* gaseous Mo(iPrCp)⁻, septet, anion of: (isopropylcyclopentadienyl)molybdenum: PBE0-D3(BJ)//ωB97X-D3(BJ) electronic energy of the triplet relative to the septet 0.67 eV, electronic energy of the S = 2 state relative to the S = 3 state 0.58 eV